Simulation summary

## tetragonal CaCo2Ge2 in I4/mmm
r²SCAN results
ab-plane electron-phonon resistivity at 300 K: 17.36 μΩ cm
c-axis resistivity due to electron-phonon scattering at 300 K: 9.003 μΩ cm
electron-phonon coupling strength λ: 0.167
electron mean free path at 300 K: 14.21 nm